## Sb2AsS2 in C2/m
HSE06+D3 results
lattice constant a: 10.79 Å
lattice constant b: 3.932 Å
lattice constant c: 12.46 Å
density: 5.283 g/cm³
mean distance to the nearest neighbour: 2.451 Å
β of the conventional cell: 114.6 °
expt.: density 5.21 g/cm³ (pääkkönenite, calculated from X-ray cell)

## Al4ZrSiO10 in Amm2
DFT (r2SCAN) results
remark: doubtful: the cell and its end members may not have kept one structure
energy of mixing from Al2SiO5 and Al2ZrO5 in the Cmcm structure: 23.28 meV/atom

## La2PtPdP2 in P-6m2, Se_P (next to 3 Pd), substitution level 1/8
MGGAC results
density of states within about 0.4 eV of the Fermi level: 0.474 states/eV per atom

## Sr2Rh4CuSb3 in C222, Co_Rh (site 1 of 3), substitution level 1/12
hybrid DFT (HSE06) results
density of states within about 0.4 eV of the Fermi level: 0.448 states/eV per atom
spin polarisation near the Fermi level: -1.62 %
net spin moment of the cell: 1.348 μB
largest spin moment on one atom: 1.809 μB

## ScNi5Ga7 in C2
OFR2 results
remark: doubtful: the average over energy may be far from the value at the Fermi level itself, and can even change the other way
density of states within about 0.4 eV of the Fermi level: 0.505 states/eV per atom

## Cs2TlSb(010) surface in P21/m, 4.7 Å slab
DFT (PBEsol) results
ionization potential: 2.84 eV

## KNa2GaH6 in Fm-3m
DFT (PBEsol) results
remark: doubtful: the cell and its end members may not have kept one structure
energy of mixing from K3GaH6 and Na3GaH6 in the Fm-3m structure: 111.6 meV/atom

## Ir in I4/mmm
TM results
density of states within about 0.4 eV of the Fermi level: 0.967 states/eV per atom